Computed values

With r2SCAN+rVV10 on rescaled r2SCAN geometries, we obtain for the F–vacancy complex in cubic copper in Fm-3m (remark: not checked against measurements; it has a very soft mode at the vacancy, so its vibrations are rough) a log₁₀(N_vac/N_host) for a trapped F fraction of 0.5 at T = 100 °C of -32.5, a log₁₀(N_vac/N_host) for a trapped F fraction of 0.5 at T = 400 °C of -18.9 and a log₁₀(N_vac/N_host) for a trapped F fraction of 0.5 at T = 800 °C of -12.7.
Calculations on an orthorhombic (Pca2_1) Hf0.5Zr0.5O2(111) ferroelectric capacitor with Ru(0001) electrodes at zero bias (6 cation planes thick, ordered alloy, hcp Ru strained to fit the film, abrupt single-domain model, polarization counted from cubic fluorite, with 1/2 O removed and 1/2 N added for each outermost cation at its top interface, polarized toward the top interface, at the interface that the polarization points away from) with r2SCAN+rVV10 (remark: not checked against measurements) yield a 2D density of Hf(film)···Ru(electrode) close contacts of 15.5 per nm², a shortest contact distance between film Hf and electrode Ru atoms of 2.99 Å and an average Hf(film)–Ru(electrode) contact distance of 3.42 Å.